## PH3 on clean Ta(110), coverage 0.81 per nm², reacted: split into P (on Ta) and 3 × H (on Ta), 3 P-H bonds opened
rev-vdW-DF2 results
remark: the same calculation in r2SCAN+rVV10 missed its lab check
reactive adsorption energy relative to the gas-phase molecule (negative = exothermic): -4.94 eV

## V_O near the SiO2/Si0.5Ge0.5(001) interface, Si0.5Ge0.5 strained to Si, 0.9 Å into the Si0.5Ge0.5 from interface 1, total charge 0, reaction: Si-Si + H2 → Si-H + H-Si
r2SCAN+rVV10 results
remark: one path at one site in one model; not checked against measurements
transition-state energy, ETS, with the bare neutral site and H2 in the gas phase as the energy zero: 1.48 eV
energy of the final state with respect to the neutral site plus free H2: -0.55 eV

## wurtzite ZnO [P63mc], vacancy of O next to a vacancy of O, net spin 0 μB at charge +2 and 1 μB at charge +1
HSE06 results
remark: one charge is never the lowest (negative U)
ΔQ in the one-dimensional configuration coordinate diagram (+2/+1): 6.19 amu^½ Å
max. atomic displacement, +2/+1: 0.44 Å

## monoclinic (P21/c) Hf0.5Zr0.5O2 with Y on 12.5% of the cation sites and compensating vacancies on 3.12% of the O sites, stress-free, one quasi-random Hf14Zr14Y4O62 cell
HSE06 results
remark: not checked against measurements
smallest pseudocubic lattice constant: 5.182 Å
bpc (apc ≤ bpc ≤ cpc): 5.209 Å
longest pseudocubic lattice parameter: 5.334 Å

## gaseous Zn(tBu)2⁻, doublet, anion of: bis(tert-butyl)zinc
ωB97X-D3(BJ) results
remark: the ion is at best metastable
distance between the central Zn atom and a coordinating C atom: 2.068 Å
C–Zn–C angle: 126 degrees

## isolated P⁰–Cr⁰ atom pair, positive sign corresponds to δ+ on Cr, lowest electronic state obtained
scalar-relativistic r2SCAN results
dipole at 1.8 Å internuclear separation: 3.24 D
dipole at 2 Å internuclear separation: 3.73 D

## polar orthorhombic (Pca21) Hf0.5Zr0.5O2 with La on 6.25% of the cation sites and compensating vacancies on 1.56% of the O sites, clamped to the polar phase's (111) plane at +3% biaxial strain, in its own lowest orientation, one quasi-random Hf15Zr15La2O63 cell
LDA results
remark: not checked against measurements
smallest pseudocubic lattice constant: 5.088 Å
bpc (apc ≤ bpc ≤ cpc): 5.104 Å
longest pseudocubic lattice parameter: 5.281 Å

## a-InGaZnO4 obtained at a quenching rate of 3 K ps⁻¹, O vacancy (charge +1; the missing O was bonded to 3 Ga; nearest metals Ga at 1.9 Å, Ga at 1.9 Å, Ga at 2.2 Å, Ga at 2.9 Å and Zn at 3.4 Å)
HSE06 on r2SCAN geometries results
remark: not checked against measurements; a learned potential made the glass; this form is never the stable one in HSE06
second-moment width √M2 of the full In, Ga and H ESR hyperfine envelope: 58.2 mT
residual In, Ga and H hyperfine-induced ESR width without the dominant nucleus (SD of the full spectrum about its centre): 12.0 mT
spin participation ratio (as a fraction of a cell of about 170 atoms): 0.042

## amorphous HfO2 surface bearing 6.7 OH groups per nm², MoO2Cl2 adsorbed, 1.19 nm² supercell
transition-state theory on r2SCAN+rVV10 results
remark: not checked against measurements; one patch of a glass that a learned potential made
Arrhenius desorption activation energy of the intact molecule at 250 °C: 1.82 eV
log10 of the pre-exponential factor for molecular desorption in s⁻¹ at 250 °C: 18.3
log10 k_des (k_des in s⁻¹) for desorption of the intact molecule at 150 °C: -3.4
log10 k_des (k_des in s⁻¹) for desorption of the intact molecule at 250 °C: 0.8
log10 k_des (k_des in s⁻¹) for desorption of the intact molecule at 350 °C: 3.6
log10 k_des (k_des in s⁻¹) for desorption of the intact molecule at 450 °C: 5.6

## amorphous SiO2 surface bearing 4.1 OH groups per nm², reaction O-[C5H13O2Si]* + RuCp2 → O-Ru(C5H5)* + [C5H13O2Si]C5H5 (RuCp2 = bis(cyclopentadienyl)ruthenium) at a full inhibitor layer of trimethoxy(propyl)silane (bound by Si(nPr)(OMe)3 + H* → SiC5H13O2* + CH4O; 2.8 per nm²), less one molecule per cell,, 1.45 nm² supercell
ωB97M-V//r2SCAN+rVV10 results
remark: not checked against measurements; one patch of a glass that a learned potential made; the slab has a lower form
energy of the adsorbed products relative to the separated reactants: 3.00 eV

## Lu-substituted wurtzite AlN (8.33% cation-site substitution), (0001) epitaxial film, 0% biaxial strain, alloy modeled by one Al44Lu4N48 SQS, polarization reversal of 48 formula units along the lowest path found without constraints
PBEsol results
remark: not checked against measurements
energy barrier for polarization reversal: 76.6 meV per formula unit

## gaseous SF4Cl, name: chlorotetrafluorosulfur
B2GP-PLYP-D3(BJ)//ωB97X-D3(BJ) results
first adiabatic ionization energy: 9.36 eV
adiabatic electron affinity (AEA): 4.35 eV

## charge-compensated Y-doped tetragonal Hf0.5Zr0.5O2 (P42/nmc) with Y on 6.25% of cation sites and vacancies on 1.56% of O sites, polar-phase (111) in-plane lattice, ε∥ = +1%, this phase in its lowest-energy epitaxial orientation, single quasirandom Hf15Zr15Y2O63 supercell
r2SCAN+rVV10 results
remark: not checked against measurements; the tetragonal cell is distorted, and is tetragonal only on average
one third of the trace of the optical dielectric tensor: 4.83

## a parallel bilayer of boron phosphide on WS2 midway between AbA Bc and AbA Ca stacking, sites lettered from the bottom, anions in capitals, strained to a common lattice
r2SCAN+rVV10 results
remark: not checked against measurements
energy relative to AbA Bc stacking: 24.42 meV per unit cell
interlayer distance between facing atomic planes: 3.548 Å
electrostatic potential of the top vacuum region relative to the bottom one: 122.4 mV

## S substituting for Si at the coincidence interface of B20 CoSi(001) with Ta-terminated WC-type TaN(0001), 1.54 nm² of interface per solute atom, surface cell ratio 8:21, relative rotation 0°, residual TaN strain -0.5% / -1.5%
PBEsol results
remark: the same calculation in r2SCAN missed its lab check; an idealized interface, with no sites tried inside the TaN; the interface was relaxed in a higher electronic state; the conductor would break within itself first
solute-induced change in the work of separation per solute atom in the Rice-Wang model, solute on the TaN side after fracture (negative = embrittling): -1.26 eV

## homogeneous gas-phase ligand metathesis TaBr5 + SiH3N(CH3)2 → Ta(N(CH3)2)Br4 + SiH3Br
transition-state theory with Eckart tunneling on ωB97M-V//ωB97X-D3(BJ) results
remark: not checked against measurements
log10(k∞/cm³ molecule⁻¹ s⁻¹) at 100 °C: -19.2
log10(k∞/cm³ molecule⁻¹ s⁻¹) at 200 °C: -18.6
log10(k∞/cm³ molecule⁻¹ s⁻¹) at 300 °C: -18.2
log10(k∞/cm³ molecule⁻¹ s⁻¹) at 400 °C: -17.9

## surface reaction Al(CH3CH(CH2)CH3)Cl(ads) → AlCl(ads) + CH3CH(CH2)CH3(ads) on CoAl(110) with Al/Co termination
RPBE//rev-vdW-DF2 results
remark: this method puts whole depositions too far uphill
reaction energy for separately adsorbed reactants and products: -0.06 eV

## aluminum replacing silicon at a (112)[1-10] symmetrical tilt boundary in C11b MoSi2, 2.44 at/nm² of solute
PBEsol + Landauer transport results
remark: the same calculation in r2SCAN missed its lab check on pure metals' clean boundaries; may not be converged; sensitive to the cell, as the crystal has few channels
RA_doped − RA_clean: 10.5 fΩ m²
area-specific resistance: 24.2 fΩ m²
mean electron reflection probability: 77.7 %
area-normalized Landauer conductance: 0.03218 ×10¹⁵ S/m²

## Si3N4 on the polar faces of Al0.25Ga0.75N, N atom (bonded to 2 Si at 1.73 to 1.78 Å and 1 Ga at 2.01 Å; 2.7 Å from the defect's centre; 1.4 Å into the amorphous Si3N4 from the interface at the metal face (0001) of Al0.25Ga0.75N) at interstitial H (charge -1; 0.9 Å into the amorphous Si3N4 from the interface at the metal face (0001) of Al0.25Ga0.75N) in a stack
PBEsol ΔSCF on HSE06 geometries results
remark: atoms' shifts narrowly missed their lab check; one small model of the interface; a bond of the stack has broken; includes this model's interface dipole
N 1s binding energy shift referenced to the average in the interior of defect-free Al0.25Ga0.75N: -0.45 eV
N 1s initial-state shift with respect to the average binding energy in the interior of the Al0.25Ga0.75N without the defect: -0.68 eV
screening part of ΔBE(N 1s) vs. avg. BE inside defect-free Al0.25Ga0.75N: 0.23 eV

## deprotonation of [Fe(H3SiO4)(H2O)5]²⁺ in water to give [Fe(H3SiO4)(OH)(H2O)4]⁺ and H⁺, ligand, in any protonation state: silicate
ωB97M-V/C-PCM//B3LYP-D4 with no outer waters and a literature proton hydration energy results
remark: the same calculation in ωB97M-V/SMD missed its lab check
acidity constant pK_a at 25 °C: -5.8

## SiH3(NiPr2) adsorbed on the clean AlN(10-10) surface, coverage 1.08 per nm², reacted: split into SiC6H16N (on Al and N) and H (on Al), 1 Si-H bond opened
ωB97M-V//r2SCAN+rVV10 results
remark: not checked against measurements; other products may be lower
reactive adsorption energy relative to the gas-phase molecule (negative = exothermic): -3.87 eV

## gas-phase reaction PtMe2(cod) + NH3 → PtMe(NH2)(cod) + CH4, cod: 1,5-cyclooctadiene
PBE0-D3(BJ) results
modulus of the imaginary harmonic frequency of the transition structure: 1537 cm⁻¹
transition-state N-H bond length (bond being broken): 1.299 Å
transition-state Pt-C bond length (bond being broken): 2.492 Å
C···H separation in the TS structure for the nascent bond: 1.408 Å
Pt···N separation in the TS structure for the nascent bond: 2.172 Å

## Ni in place of one Si atom in the top plane of the Si-terminated MnP-type RhSi(011) surface, lattice parameters b < a < c
r2SCAN+rVV10 on rescaled rev-vdW-DF2 geometries results
remark: the same calculation in rev-vdW-DF2 missed its lab check on pure metals
substitutional defect formation energy E_f (μ_Ni from ferromagnetic bulk Ni, μ_Si from bulk Si): 2.50 eV
impurity segregation energy, E(this site) − E(same site type 4.2 Å deep): -0.38 eV

## gas-phase ion-pair formation e⁻ + RuCp(CO) → Ru(CO)⁺ + Cp⁻ + e⁻
r2SCAN-D4//ωB97X-D3(BJ) results
remark: not checked against measurements
thermochemical threshold at 0 K: 9.60 eV

## one Ti atom on free-standing nanoporous graphene with a H-terminated one-ring pore (6 C atoms removed, 6 rim atoms each bonded to one H)
RPBE on r2SCAN+rVV10 geometries results
remark: not checked against measurements
energy barrier for passing through the monolayer from the landing site: 1.07 eV

## perovskite polymorph of LaAlO3, (001) film at +1% biaxial strain, space group Imma, pseudocubic axes a ≤ b, single domain at 0 K and fixed strain
PBEsol results
remark: not checked against measurements
isotropic average of the static dielectric tensor: 28.1
out-of-plane static dielectric constant: 25.4
a-axis static dielectric constant: 29.5
static εr along b: 29.5
static dielectric tensor component εcc: 25.4

## free-standing (0001) film of 2 cation layers cut from hexagonal (P-3m1) La2O3, pristine surface, indexed using lattice parameters 3.9, 3.9 and 6.1 Å
r2SCAN+rVV10 results
remark: not checked against measurements
surface energy per unit area (mean of both faces): 0.96 J m⁻²
energy relative to the bulk hexagonal (P-3m1) phase: 804.9 meV per cation
abs. face-to-face vacuum-level offset: 0.00 eV

## ethylenediamine-mediated aqueous-phase reaction of H2O with the silicon cluster model SiH2(SiH3)-SiH3 that breaks the Si–Si bond, extra explicit waters: 3, etchant: 1 M, mechanism: associative
LC-ωPBE-D3(BJ)/SMD//B3LYP-D4 results
remark: this method missed its lab check
reactant-complex free energy at 25 °C, referenced to the free reactants: 20.8 kJ mol⁻¹
free energy of TS1 (Si–O formation with H transfer) relative to the isolated reactants at 25 °C: 69.6 kJ mol⁻¹
ΔG of the first intermediate (adduct) vs. separated reactants at 25 °C: 61.0 kJ mol⁻¹
ΔG(TS2, Si–Si cleavage) vs. separated reactants at 25 °C: 81.2 kJ mol⁻¹
G(INT2) − G(separated reactants) at 25 °C (bond broken, new group on the center): 75.4 kJ mol⁻¹
free-energy change for forming the third intermediate (cleaved bond, new group at the reaction centre) from the separated reactants at 25 °C: 74.7 kJ mol⁻¹

## amorphous In-Ga-Zn-O (In:Ga:Zn = 1:3:2), Ga atom (bonded to 5 O; 2.60 Å from the defect) at interstitial H (charge +1; as a hydroxyl; nearest metals Ga at 2.5 Å, Ga at 2.6 Å, In at 2.9 Å, In at 3.3 Å and Zn at 3.5 Å)
r²SCAN results
remark: such values missed their lab check; a learned potential made the glass
⁷¹Ga C_Q: 16.5 MHz
ηQ: 0.73

## aniline adsorbed on bare TiN(111), ending in Ti, molecular adsorbate, areal density 1.08 nm⁻²
r2SCAN+rVV10 results
remark: the slab's magnetism is unchecked; the slab's magnetism is probably much exaggerated
length of the shortest adsorbate-to-surface C-Ti bond: 2.05 Å
length of the shortest adsorbate-to-surface N-Ti bond: 2.19 Å
largest change in carbon-carbon bond length on adsorption: 0.116 Å
maximum adsorption-induced C–N bond length change: 0.070 Å
maximum adsorption-induced C–H bond length change: 0.027 Å

## Ta(NMe2)5 adsorbed on amorphous Si3N4 with 4.3 NH2 and 4.3 NH per nm², molecular adsorbate, areal density 0.86 nm⁻²
HSE06-D3//r2SCAN+rVV10 results
remark: not checked against measurements; one small patch, and a learned potential made the glass; the surface is metastable, as it has a lower form
E_ads (negative for stable adsorption): -1.15 eV

## amorphous phase of TiSi2O6, reaction Ti-O + H2O → Ti-OH + H-O of one molecule with one Ti-O bond, at one typical 1.8 Å bond of the attacked TiO5 unit, leaving O attached to 1 Si and 1 Ti, its other bond at 123° to this one
transition-state theory on r2SCAN+rVV10 results
remark: not checked against measurements; a learned potential made the glass; other bonds change too; may be several orders of magnitude too high; the search is unsure in glasses with a metal; includes the molecule's move from another atom, where it may react more easily; rough, as the saddle's unstable mode wasn't resolved; the attacked bond doesn't fully break; a higher saddle may lie on the way; no tunnelling or back reaction
decadic logarithm of the rate coefficient in s⁻¹ for a molecule in the site neighbouring the bond at 25 °C: -5.8